Hf3SiO8 (#10), P = 3 GPa
functional: PBEsol
volume: 11.0 Å³/atom

ScAlN2 (C2/m)
functional: PET-OMAD-S (machine-learned potential)
volume: 11.4 Å³/atom